First-principles data

Compound; Space group; System; Method; Remark; Result
In₆SSe₅; #8; two-dimensional crystal, thickness of 2 layers; PBE+D3(BJ); -; effective mass of electrons 0.16 mₑ
(010) GeSiTi surface; #44; d_slab = 8.7 Å; r2SCAN; doubtful: it includes the strain energy of another functional's geometry; surface energy γ 1.60 J/m^2
AgPt; #123; -; PBEsol; -; "mass density 16.01 g/cm3; average distance from each atom to its closest neighbor 2.750 Å; mean bond length at the Pt site for 12-fold coordination 2.814 Å; mean bond length at the Ag site for 12-fold coordination 2.814 Å"
AsGe₂V; #160; two-dimensional crystal, 1L; PET-OMAD-S (machine-learned potential); doubtful: it includes the strain energy of another functional's geometry; heat of formation 0.20 eV/atom
Sb₂Te₃; #166; two-dimensional crystal, thickness of 2 layers; LDA; -; ionization potential (IP) 4.95 eV
NiAl2; Immm; (001) surface, 16.0 Å film; PBE; -; density of states N(E) averaged over approximately E_F ± 0.2 eV 0.479 states/eV per atom
(001) HfNb₂O₆ surface; #136; d_slab = 17.9 Å; HSE06; doubtful: the cells may differ in a second way, such as a distortion that only some of them made, so their differences needn't come from the stated change; calculated minimum direct band gap 1.513 eV
CuPt-ordered GaAlAs2; R3m; (11-20) surface, 4.0 Å film; LDA; -; EA 3.74 eV
Sc₂Te₃; #166; neutral Va_Sc, supercell of 35 atoms; PBE+D3(BJ); doubtful: the moment doesn't fit the electron count, so bands are partly filled on this k-mesh; "total magnetic moment per cell 0.694 μB; largest on-site spin moment 0.089 μB"
GeO₈Sn₂Ta; #121; -; MACE-MPA-0 (machine-learned potential); -; V/N 11.4 Å^3/atom
In2GaAl2As5; R3m; (11-20) surface, 8.3 Å film; MACE-MPA-0 (machine-learned potential); -; surface energy γ 0.50 J/m^2
S₂W; -; Br_S in a sheet, 1 of 24 replaced; LDA; -; "calculated maximum bandgap in the neighbourhood of the Fermi energy 1.536 eV; calculated electronic gap between occupied and empty levels 0.000 eV"